Pt7Ag [Fm-3m, #225], neutral silver vacancy defect, 32-atom cell by r²SCAN → average displacement of first-nearest-neighbor atoms away from the defect site -0.071 angstrom, maximum atomic displacement in the host lattice 0.071 angstrom